{"formula": "monoclinic platinum palladium silicide (Pt3PdSi4)", "sg": "Pm", "xc": "r2SCAN", "volume [Å³/atom]": 15.0}
{"formula": "trigonal Hf2S2TeSe", "sg": "P3m1", "case": "1/1 superlattice", "xc": "PBE+D3(BJ)", "volume [Å³/atom]": 23.9}
{"formula": "orthorhombic Cd2ZnSeSTe", "sg": "Pmn2_1", "case": "2/2 superlattice", "xc": "SevenNet-0 (machine-learned potential)", "volume [Å³/atom]": 28.4}
{"formula": "LaCeCl6", "sg": "P-6", "xc": "MACE-MPA-0 (machine-learned potential)", "volume [Å³/atom]": 27.0}